Calculated properties

| Crystal | Case | Functional | Remark | Result |
|---|---|---|---|---|
| aqueous cleavage of the Zn-O bond of Zn(OH)(H2O)2-OGa(OH)2(H2O) (a cluster model of an oxide of In, Ga, Zn or Sn, such as IGZO or ITO) by oxalic acid | plus 3 explicit H2O, etchant conc. 1 M, route beginning with attachment of the incoming group to the metal | LC-ωPBE-D3(BJ)/SMD//B3LYP-D4 | this method missed its lab check; includes the metal's uptake of water; the metal may hold too few waters; forms with a further bridge, which can be much lower, were left out | Gibbs free energy of the reactant complex relative to the separated reactants at 25 °C -40.0 kJ/mol; free energy of the Zn–O bond-forming transition state TS1 relative to the isolated reactants at 25 °C -28.0 kJ/mol; free energy of intermediate 1 (bond not yet cleaved, new ligand other than water bound to the metal) at 25 °C with respect to the separated reactants -55.4 kJ/mol; free energy of the second transition state (formation of the Zn–O bond) relative to the isolated reactants at 25 °C -39.2 kJ/mol; relative free energy of the bond-intact second intermediate bearing a new non-aqua ligand on the metal (25 °C, sum of isolated reactants set to zero) -57.9 kJ/mol; free energy of intermediate 3 with respect to the isolated reactants at 25 °C (bond not yet cleaved, metal bearing a new group other than water) -67.5 kJ/mol |
| cleavage of the Si–Si bond in the Si cluster model Si(SiH3)2(OH)-SiH3 by aqueous OH⁻ | with 3 extra explicit water molecules and 1 M etchant, via an associative route | DLPNO-CCSD(T)/CBS//B3LYP-D4 plus ωB97M-V/SMD solvation | this method missed its lab check | Gibbs free energy of the reactant complex relative to the separated reactants at 25 °C -18.9 kJ/mol; first transition-state free energy with respect to infinitely separated reactants (silicon–oxygen bond formation and hydrogen transfer, 25 °C) 42.9 kJ/mol; ΔG of the first intermediate (adduct) vs. separated reactants at 25 °C 16.6 kJ/mol; Gibbs energy change from the separated reactants to transition state 2 (Si–Si bond scission) at 25 °C 31.7 kJ/mol; Gibbs free energy of the second intermediate (bond cleaved, new group on the central atom) relative to the separated reactants at 25 °C 11.6 kJ/mol; free energy of the third activated complex (H transfer) relative to the sum of the individual reactant free energies at 25 °C 12.4 kJ/mol |
| HF-aided aqueous reaction of water with the SiO2 model cluster Si(OH)2F-OSiH3 that breaks the Si–O bond | with 3 extra explicit water molecules and 1 M etchant, via an associative route | r2SCAN-D4/SMD//B3LYP-D4 | this method missed its lab check | Gibbs free energy of the reactant complex relative to the separated reactants at 25 °C 11.0 kJ/mol; first transition-state free energy with respect to infinitely separated reactants (silicon–oxygen bond formation and hydrogen transfer, 25 °C) 58.1 kJ/mol; ΔG of the first intermediate (adduct) vs. separated reactants at 25 °C 48.6 kJ/mol; ΔG(IM2) relative to isolated reactants (adduct, T = 25 °C) 51.5 kJ/mol; free energy of the third transition state (Si-O bond breaking) with respect to the isolated reactants at 25 °C 55.0 kJ/mol; free energy of the product complex with respect to the isolated reactants at 25 °C 22.1 kJ/mol |
| wet-etch step in which aqueous HF2⁻ breaks the Si-O bond of the SiO2 cluster model Si(OSiH3)3-OH | with 3 extra explicit water molecules and 1 M etchant, via an associative route | LC-ωPBE-D3(BJ)/SMD//B3LYP-D4 | this method missed its lab check | Gibbs free energy of the reactant complex relative to the separated reactants at 25 °C 27.2 kJ/mol; Gibbs free energy of the first transition state (Si-F bond formation and 2 H transfers) relative to the separated reactants at 25 °C 57.3 kJ/mol; ΔG of the first intermediate (adduct) vs. separated reactants at 25 °C 39.5 kJ/mol; free energy of the second transition state (2 hydrogen transfers) with respect to the isolated reactants at 25 °C 50.6 kJ/mol; ΔG(IM2) relative to isolated reactants (adduct, T = 25 °C) 41.2 kJ/mol; free energy of the third transition state (Si-O bond breaking) with respect to the isolated reactants at 25 °C 55.9 kJ/mol |
| aqueous cleavage of the Si-H bond of Si(OSiH3)3-H (a cluster model of silicon's native oxide) by water | extra explicit H2O: 3, medium: pure water, mechanism: associative | LC-ωPBE-D3(BJ)/SMD//B3LYP-D4 | this method missed its lab check | Gibbs free energy of the reactant complex relative to the separated reactants at 25 °C 28.1 kJ/mol; Gibbs free energy of the first transition state (Si-O bond formation and 2 H transfers) relative to the separated reactants at 25 °C 87.0 kJ/mol; ΔG of the adduct intermediate with respect to the separate reactants at 25 °C 79.9 kJ/mol; free energy of the second transition state (Si–H bond breaking and hydrogen transfer) with respect to the isolated reactants at 25 °C 112.8 kJ/mol; free energy of the product complex with respect to the isolated reactants at 25 °C -65.0 kJ/mol |
| aqueous cleavage of the In-O bond of [In(OH)3-OSi(OH)3]⁻ (a cluster model of a silicate of In) by water | hydrolysis in pure water, 3 additional explicit water molecules | ωB97M-V/C-PCM//B3LYP-D4 | this method missed its lab check; includes the metal's uptake of water; the metal may hold too few waters; forms with a further bridge, which can be much lower, were left out | Gibbs free energy of the reactant complex relative to the separated reactants at 25 °C -11.5 kJ/mol; ΔGTS relative to the free reactants for In–O bond scission at 25 °C 10.4 kJ/mol; free energy of the product complex with respect to the isolated reactants at 25 °C 7.3 kJ/mol |
| NH3-aided aqueous reaction of water with the WO3 model cluster WO2(OH)-OWO2OH that breaks the W–O bond | 3 more waters included explicitly, 1 mol dm⁻³ etchant, proceeds by hydrolysis | ωB97M-V/SMD//B3LYP-D4 | this method missed its lab check; includes the metal's uptake of water; the metal may hold too few waters; forms with a further bridge, which can be much lower, were left out | Gibbs free energy of the reactant complex relative to the separated reactants at 25 °C -81.9 kJ/mol; ΔGTS relative to the free reactants for W–O bond scission at 25 °C -26.8 kJ/mol; free energy of the product complex with respect to the isolated reactants at 25 °C -36.8 kJ/mol |
| the aqueous cleavage of the B-O bond of B(OH)2-OSi(OH)3 (a cluster model of borosilicate glass) by H3PO4 with H3O⁺ | 3 further explicit waters, etchant at 1 mol/L, its parts already together, associative path | r2SCAN-D4/SMD//B3LYP-D4 | this method missed its lab check | Gibbs free energy of the reactant complex relative to the separated reactants at 25 °C 5.2 kJ/mol; free energy of the B–O bond-forming transition state TS1 relative to the isolated reactants at 25 °C 39.3 kJ/mol; ΔG of the first intermediate (adduct) vs. separated reactants at 25 °C 24.1 kJ/mol; ΔG(IM2) relative to isolated reactants (adduct, T = 25 °C) 47.8 kJ/mol; free energy of the product complex with respect to the isolated reactants at 25 °C 24.2 kJ/mol |
| aqueous cleavage of the Si-O bond of Si(CH3)3-OSi(OH)3 (a cluster model of a silylated oxide or low-k film) by F⁻ | with 3 extra explicit water molecules and 1 M etchant, via an associative route | DLPNO-CCSD(T)/CBS//B3LYP-D4 plus ωB97M-V/SMD solvation | this method missed its lab check | Gibbs free energy of the reactant complex relative to the separated reactants at 25 °C 23.5 kJ/mol; free energy of the Si–F bond-forming transition state TS1 relative to the isolated reactants at 25 °C 97.3 kJ/mol; ΔG of the adduct intermediate with respect to the separate reactants at 25 °C 81.5 kJ/mol; G_rel(TS2) at 25 °C (Si–O bond rupture, isolated reactants = 0) 87.7 kJ/mol; free energy of the product complex with respect to the isolated reactants at 25 °C 56.5 kJ/mol |
| aqueous cleavage of the B-O bond of B(OH)2-OSi(OH)3 (a cluster model of borosilicate glass) by water (helped by NH4⁺) | with 3 extra explicit water molecules and 1 M etchant, via an associative route | ωB97M-V/SMD//B3LYP-D4 | this method missed its lab check | Gibbs free energy of the reactant complex relative to the separated reactants at 25 °C 19.9 kJ/mol; free energy of the B–O bond-forming transition state TS1 relative to the isolated reactants at 25 °C 45.8 kJ/mol; ΔG of the first intermediate (adduct) vs. separated reactants at 25 °C 41.4 kJ/mol; ΔG(IM2) relative to isolated reactants (adduct, T = 25 °C) 55.4 kJ/mol; ΔG(TS3, B–O cleavage + H transfer) vs. separated reactants at 25 °C 65.8 kJ/mol; free energy of the product complex with respect to the isolated reactants at 25 °C 20.4 kJ/mol |
| the aqueous cleavage of the Si-Ge bond of SiH2(OH)-GeH3 (a cluster model of SiGe) by water | 3 further explicit waters, in pure water, associative path | LC-ωPBE-D3(BJ)/SMD//B3LYP-D4 | this method missed its lab check | Gibbs free energy of the reactant complex relative to the separated reactants at 25 °C 15.2 kJ/mol; ΔG of the first intermediate (adduct) vs. separated reactants at 25 °C 101.0 kJ/mol; Gibbs free energy of the second intermediate (bond cleaved, new group on the central atom) relative to the separated reactants at 25 °C 71.0 kJ/mol; Gibbs energy ΔG of transition state 3 (involving 2 hydrogen transfers) at 25 °C referenced to the reactants at infinite separation 75.4 kJ/mol; free energy of the product complex with respect to the isolated reactants at 25 °C -69.0 kJ/mol |
| the aqueous cleavage of the Zr-N bond of Zr(OH)3-NH2 (a cluster model of the oxidised surface of a nitride of Zr) by F⁻ | 3 further explicit waters, etchant at 1 mol/L, a path on which the metal first binds the new group | ωB97M-V/SMD//B3LYP-D4 | this method missed its lab check; includes the metal's uptake of water; the metal may hold too few waters | Gibbs free energy of the reactant complex relative to the separated reactants at 25 °C -83.0 kJ/mol; free energy of the Zr–F bond-forming transition state TS1 relative to the isolated reactants at 25 °C -43.9 kJ/mol; relative free energy of the pre-cleavage intermediate carrying a new non-aqua ligand on the metal (25 °C, sum of isolated reactants set to zero) -113.4 kJ/mol; G_rel(TS2) at 25 °C (Zr–N bond rupture, isolated reactants = 0) -74.9 kJ/mol; free energy of the product complex with respect to the isolated reactants at 25 °C -101.7 kJ/mol |